DFT results

a shorted capacitor of wurtzite Zn0.67Mg0.33O (0001) between N-ended MoN(0001) electrodes, 8 cation planes thick, ordered alloy with zigzag chains of the rarer cation, NiAs-type MoN strained to fit the film, abrupt single-domain model by r²SCAN+rVV10 (remark: not checked against measurements; an electrode reconstructed; carriers spilled into the film in r2SCAN+rVV10, so barriers and fields reflect a pinned band edge, not the interface) → out-of-plane polarization in the film's middle as a share of the bulk's 97 %
Si(111), with one OH on each top Si atom, after replacing 5.2 OH per nm² by Cl, 1.15 nm² cell by HSE06//r²SCAN+rVV10 (remark: r2SCAN+rVV10 missed its lab check on level shifts) → shift of the vacuum level from the unmodified surface (against the potential deep in the slab) 1.09 eV
GaEt3 adsorbed on fluorinated bixbyite Y2O3(111), with 3.1 bridging F per nm², non-dissociative adsorption, θ = 0.52 nm⁻² by r²SCAN+rVV10 (remark: not checked against measurements) → adsorption energy (negative if bound) -1.98 eV
zinc oxide ZnO, (Cu_Zn + Si_Zn) complex, charge +2, spin 1/2, about C1 symmetry, nucleus: O with 1 Cu at 1.88 Å and 3 Zn at 1.98 to 2.00 Å, 1.88 Å from the atom with the most spin by HSE06 → isotropic ¹⁷O hyperfine coupling a -12.8 MHz, axial ¹⁷O hyperfine coupling b (A∥ = a + 2b) -11.1 MHz, quadrupole coupling eQVzz/h of ¹⁷O -1.04 MHz, field-gradient asymmetry η 0.45, net spin on the atom (in its Voronoi cell) 0.059 electrons, net s spin on the atom (in its PAW sphere) 0.002 electrons
H diffusion along the Σ11 (332)[1-10] symmetric tilt grain boundary in bcc Mo by r2SCAN (remark: this method missed its lab check) → activation energy including any defect formation (along [1-10]) 0.77 eV, activation energy including any defect formation (along [11-3]) 0.28 eV, activation energy in the easiest direction minus the bulk's 0.10 eV, activation energy in the easiest direction minus the bulk's, plus the segregation energy -0.72 eV
intermetallic Cu2Al3 (P-3m1), freestanding 2.91-nm-thick (10-10)-oriented thin film, 25-atomic-layer slab, Al termination on both surfaces, 300 K, current ∥ [0001] by r2SCAN (remark: not checked against measurements) → ballistic conductance per width (Fermi level shifted by -0.2 eV) 14.6 G₀/nm, ballistic conductance per width (Fermi level shifted by -0.1 eV) 13.0 G₀/nm, ballistic conductance per width (Fermi level shifted by +0.1 eV) 13.0 G₀/nm, ballistic conductance per width (Fermi level shifted by +0.2 eV) 11.9 G₀/nm
gallium nitride GaN, (As_N + As_N) complex, total spin moment of 1 μB in the +1 charge state and 0 μB in the 0 charge state by DD-r²SCAN (remark: such values missed their lab check) → emission width at 0 K (electron capture at charge +1) 0.38 eV, emission width at 0 K (hole capture at charge 0) 0.34 eV
amorphous Al2O3 film on amorphous InGaZn4O7, O atom (bonded to 2 Al at 1.80 to 1.97 Å, 1 Ga at 1.89 Å and 1 Zn at 2.19 Å; 4.6 Å from the defect's centre; 0.4 Å into the amorphous Al2O3 from the interface) at an O vacancy (charge +2; 1.4 Å into the amorphous InGaZn4O7 from the interface) in a stack by r²SCAN ΔSCF on HSE06 geometries (remark: atoms' shifts narrowly missed their lab check; one small model of the interface) → core-level O 1s binding-energy shift (relative to the mean line inside the amorphous Al2O3 without the defect) 1.39 eV
amorphous indium zinc oxide with an atomic In:Zn ratio of 1:5, Zn atom (bonded to 4 O; 3.90 Å from the defect) at an O vacancy holding one H (charge +1; as H on metal; the missing O was bonded to 2 In and 1 Zn; nearest metals Zn at 2.0 Å, In at 2.1 Å, In at 2.5 Å, Zn at 2.8 Å and Zn at 3.2 Å) by HSE06 on r²SCAN geometries (remark: such values missed their lab check; a learned potential made the glass) → quadrupole coupling C_Q of ⁶⁷Zn -12.4 MHz
pristine (001) facet of anatase TiO2, etch step NF3(g) → 2 F (each on 1 Ti) + NF (on 1 O), with the surface's Ti-O and Ti-O parted (NF3 breaking its N-F bond), A = 1.28 nm² per surface cell by RPBE//r²SCAN+rVV10 (remark: not checked against measurements; the surface is metastable, as it has a lower form) → adsorption energy before reaction (negative if bound) 0.23 eV, reaction energy (from the separated reactants to the product) -4.46 eV
Ru(0001) surface with a monolayer of hydrogen adsorbed at fcc hollow sites, surface Ru atom (bonded to 3 H and 9 Ru, and to C of the adsorbate; 0.2 Å above the adsorbate-free surface's top heavy atom) beside intact adsorbed CH3, 0.99 nm⁻² coverage by r²SCAN on r²SCAN+rVV10 geometries (remark: at best metastable, as a reacted form is lower) → Bader charge of Ru (ground state) 0.28 e, Bader charge of Ru (with the core hole, counting its charge) -0.06 e
amorphous indium zinc oxide with an atomic In:Zn ratio of 1:1, Zn atom (neighbours O at 1.89, 1.93, 1.99 and 2.07 Å; nearest metal Zn at 2.82 Å; 2.58 Å from the defect) at interstitial H (charge +1; as a hydroxyl; nearest metals Zn at 2.3 Å, Zn at 2.3 Å, Zn at 2.6 Å, Zn at 2.9 Å and In at 3.0 Å) by r2SCAN (remark: such values missed their lab check; a learned potential made the glass) → quadrupole coupling C_Q of ⁶⁷Zn 22.7 MHz, field-gradient asymmetry η 0.86
bare (0001) β-Si3N4, C atom (in C5H5Mg; bonded to H, 2 C and Mg; one of 2 alike) of reacted MgCp2 (split into C5H5Mg (on N and Si) and C5H5 (on Si)), 0.67 nm⁻² coverage by r²SCAN on r²SCAN+rVV10 geometries (remark: the surface is metastable, as it has a lower form; other products may be lower) → Bader charge of C (ground state) -0.09 e, Bader charge of C (with the core hole, counting its charge) -1.25 e, adsorbate's gain of Bader electrons with the core hole (which overstates the charge transfer) 0.34
SiO2(101) surface (α-cristobalite) bearing 4.9 OH/nm² as single silanols, reaction O-WCl4* + Si2H6 → O-WHCl3* + SiH2(SiH3)Cl (ligand swap with a co-reactant; following O-H* + WCl5 → O-WCl4* + HCl; the grafted W is bonded to one O and one OH of the surface), lateral cell area of 1.63 nm² by HSE06-D3(BJ)//r²SCAN+rVV10 (remark: not checked against measurements; the reference surface relaxed to a lower form) → activation barrier (from the adsorbed state) 0.82 eV, transition-state energy (relative to the separated reactants) 0.36 eV, reverse barrier (from the adsorbed products) 0.77 eV, overall barrier (largest rise from any state to a later one, desorption included) 0.82 eV
layered hexagonal phase of GaN containing zinc at 16.7% and silicon at 16.7% of the cation sites, constrained to stay flat, epitaxially strained to the (0001) plane of the wurtzite phase at +2% biaxial strain, single Ga32Zn8Si8N48 SQS by LDA (remark: not checked against measurements) → energy relative to the wurtzite film 466.7 meV per formula unit
inward H transport at the C54-TiSi2(131) surface terminated by both Si and Ti, axes a < b < c, 1.4 H atoms/nm², from the most stable surface site to the most stable site at most 2.15 Å below the surface by RPBE on rescaled rev-vdW-DF2 geometries (remark: not checked against measurements) → overall barrier (without zero-point energy) 0.88 eV
post-reaction complex of the abstraction NiCl2 + GeH3 → NiCl + GeH3Cl in the gas phase, multiplicity: doublet by ωB97X-D3(BJ) → net spin population on the first reactant's atoms 0.98
bare (1-102) surface of α-Al2O3, ordered monolayer of the phosphonic acid C10H6F17O3P (R-PO(OH)2 → RPO3H* + H*, R = 1H,1H,2H,2H-perfluorodecyl, H* on a surface anion) by r²SCAN+rVV10 on rev-vdW-DF2 geometries (remark: not checked against measurements; a small difference, which magnifies errors; at one density or more, protons moved, so the layer isn't quite the equation's product) → reaction energy per added molecule (on going from 2.05 to 2.74 per nm², negative if favourable) -5.2 eV, reaction energy per added molecule (on going from 2.74 to 3.08 per nm², negative if favourable) -5.3 eV
C on O's site with added F near the interface of amorphous HfO2 on amorphous In2O3, 6.4 Å into the amorphous In2O3 from interface 1 by r2SCAN (remark: one site in one model; includes a wider rearrangement of the stack; an unsure charge correction; its depth differs with its charge; not checked against measurements) → binding energy (positive if bound) relative to a free F atom (charge +5 before and after) 6.67 eV
amorphous indium zinc oxide with an atomic In:Zn ratio of 5:1, Zn atom (bonded to 4 O at 1.85 to 2.07 Å), quenched structure 4, no defects by r2SCAN (remark: such values missed their lab check; a learned potential made the glass) → quadrupole coupling C_Q of ⁶⁷Zn -25.8 MHz, field-gradient asymmetry η 0.87
zinc-blende GaAs (F-43m), Si on As's site next to Si on As's site, charge -1, spin 1/2, about C2v symmetry, nucleus: Ga with 1 Si at 2.38 Å and 3 As at 2.46 to 2.48 Å, 2.38 Å from the atom with the most spin, mean of 4 alike by HSE06 (remark: probably depends on the cell's size; the isotropic part lacks core polarization) → principal ⁶⁹Ga hyperfine value (smallest in size) -28.0 MHz, principal ⁶⁹Ga hyperfine value (middle in size) -28.5 MHz, principal ⁶⁹Ga hyperfine value (largest in size) -29.9 MHz
niobium nitride NbN (Fm-3m), under uniaxial tension along [211], all other stress components relaxed by r2SCAN (remark: in r2SCAN the structure is unstable, or nearly so, even before it's strained) → distance between the Nb-N neighbours that the load stretches most (at 26.2% tensile strain) 2.556 Å, distance between the Nb-N neighbours that the load stretches most (at 27.5% tensile strain) 2.593 Å
hydroxylated bixbyite In2O3(111), with 3.4 bridging OH per nm², C atom (in C2H6InO3; bonded to 2 H, O and In) of the adsorbed product of the step O-InMe2* + O3 → O-InMe(CH2-OOOH)* (earlier: InMe3 binds at O-H and loses Me as CH4), coverage 0.56 per nm² by r²SCAN+rVV10 (remark: the product may have lower forms) → bond length C-H 1.09 Å, bond length C-O 1.43 Å, bond length C-In 2.20 Å, height above the adsorbate-free surface's top heavy atom 2.0 Å
O_i defect in amorphous In-Ga-Zn oxide, cation ratio In:Ga:Zn = 2:1:3, at a site where it rests at charge 0 as a peroxide ion, with O bonded to Zn at 1.95 Å, Zn at 2.13 Å, In at 2.24 Å, and O bonded to Zn at 2.02 Å, Ga at 2.16 Å, Zn at 2.47 Å, Fermi level at the conduction band minimum, against ½O2 by HSE06 (relaxed in HSE06) (remark: a learned potential made the glass; not checked against measurements, and a related check on crystals missed; one site in one model; a lower form of another sort isn't counted) → formation energy (charge -1) 0.66 eV
MoSi2N4/MoSi2N4 bilayer at 0° twist in AbBcBbA BcCaCcB registry, 1 GPa pressure applied perpendicular to the layers, first letter is the lowest site, anion sites in capitals by rev-vdW-DF2 (remark: not checked against measurements) → theoretical band gap 1.55 eV
amorphous indium gallium oxide with an atomic In:Ga ratio of 1:5, Ga atom (bonded to 4 O; 3.69 Å from the defect) at an O vacancy holding one H (charge -1; as H on metal; the missing O was bonded to 3 Ga; nearest metals Ga at 1.6 Å, Ga at 1.8 Å, Ga at 2.5 Å, Ga at 3.4 Å and Ga at 3.6 Å) by HSE06 on r²SCAN geometries (remark: such values missed their lab check; a learned potential made the glass; metals trap two of the electrons, and in HSE06 such forms are almost never as stable as charge +1; the sign means little, as η is near 1) → quadrupole coupling C_Q of ⁷¹Ga -16.5 MHz
diamond-cubic Ge (Fd-3m), Co on Ge's site, at the measured lattice, charge 0, spin 1/2, about C3v symmetry, nucleus: Ge with 1 Co at 2.35 Å and 3 Ge at 2.45 Å, 2.35 Å from the atom with the most spin by HSE06 (remark: may be spin-contaminated) → net spin on the atom (in its Voronoi cell) 0.008 electrons, net s spin on the atom (in its PAW sphere) 0.007 electrons, net p spin on the atom (in its PAW sphere) -0.018 electrons
surface V vacancy on C40 VSi2(10-12) with Si termination, bulk-truncated surface, most stable termination by RPBE (remark: the same calculation in r2SCAN missed its lab check on pure metals' adatoms; its lowest form is Si vacancy plus Si on V's site; a lower path may exist; uses lower magnetic states in which it wasn't relaxed; this ideal face wouldn't be stable in equilibrium) → saddle-point energy relative to the unreconstructed defect (across [010]) 2.87 eV
amorphous Ga-Zn oxide (Ga:Zn = 5:1), Zn atom (bonded to 4 O; 2.22 Å from the defect) at an O vacancy (charge +2; the missing O was bonded to 2 Ga and 1 Zn; nearest metals Zn at 2.2 Å, Ga at 2.4 Å, Ga at 2.9 Å, Zn at 3.3 Å and Ga at 3.3 Å) by r2SCAN (remark: not checked against measurements; a learned potential made the glass; includes a lasting rearrangement of the glass; without the cell's charged background, about 0.2 eV higher per unit of positive charge; with the core hole its sign may differ) → initial-state Zn 1s binding-energy shift (relative to its element's mean in the defect-free film) 0.21 eV, initial-state Zn 1s binding-energy shift (relative to the same atom without the defect) 0.52 eV
Mo3Al (Pm-3n) by optB86b-vdW on r²SCAN geometries → formation energy -0.23 eV/atom
diffusion of aluminum atoms along the Σ9 coincidence-site-lattice symmetric tilt boundary (221)[1-10] in fcc rhodium by RPBE (remark: the same calculation in r2SCAN missed its lab check) → migration barrier of the pair of substitutional Al and a vacancy on Rh sites (along [1-10]) 0.80 eV, migration barrier of the pair of substitutional Al and a vacancy on Rh sites (along [11-4]) 0.87 eV, migration barrier of the Al interstitial or interstitialcy (along [1-10]) 0.68 eV, migration barrier of the Al interstitial or interstitialcy (along [11-4]) 1.93 eV
clean amorphous InGaZnO4 surface, etch step *In + *OH + HBr(g) → *In-Br + H2O(g) (HBr turning OH into H2O, with its Br going to In; once the site has reacted with 1 HBr), A = 1.16 nm² per surface cell by HSE06-D3(BJ)//r²SCAN+rVV10 (remark: not checked against measurements; a higher saddle may lie on the way; one patch of a glass that a learned potential made; other bonds change too; the path doesn't form the gaseous product; the reference surface relaxed to a lower form) → overall barrier (largest rise from any state to a later one, desorption included) 1.24 eV